First-principles data

ωB97X-D3(BJ) predicts that gaseous (CH2SiCl2)2 (name: 1,1,3,3-tetrachloro-1,3-disilacyclobutane) has a Si-Cl bond distance of 2.039 Å, a Si-C bond distance of 1.874 Å and a C-H bond distance of 1.090 Å.

ωB97X-D3(BJ) gives gaseous CH2(SiCl3)2 (name: bis(trichlorosilyl)methane) a Si-Cl bond distance of 2.027 Å, a C-Si bond distance of 1.846 Å and a C-H bond distance of 1.095 Å.